r2SCAN meta-GGA predicts that RhAgSe4 (P2/m) has a cell volume per atom of 21.9 Å3/atom.
r2SCAN meta-GGA gives InZn6Ag (Pmm2) a cell volume per atom of 15.9 Å3/atom.
r²SCAN+rVV10 gives NpBi2Tl3Te6 (C2/m) a Bader partial charge averaged over Tl sites of 0.46 e, a Bader partial charge averaged over Bi sites of 0.84 e, a Bader partial charge averaged over Np sites of 1.65 e and a Bader partial charge averaged over Te sites of -0.79 e.
r²SCAN+U+rVV10 predicts that TiAl2Cl8 (C2/c) has a density-of-states mass of conduction electrons of 13 mₑ, a conduction-band effective DOS at 300 K of 1.1e+21 per cm³, a CB1–CB2 separation within the CBM spin channel of 0.84 eV, an effective mass of holes of 35 mₑ, a hole DOS mass m_dh of 17 mₑ and an effective density of states for holes at T = 300 K of 1.7e+21 per cm³.